First-principles data

Task: estimate the r2SCAN on a learned potential's paths result for O vacancy migration in Ti3RuO8 (Immm) (path: the easiest).
Answer: migration barrier Em 1.06 eV

Q: What does r²SCAN give for a (100)-oriented surface of SrPt2Sb2 (P4/nmm) (outermost layer SrPt2Sb2, subsurface SrPt2Sb2)?
A: The average surface stress (fxx + fyy)/2 (positive in tension) is 1.9 N/m.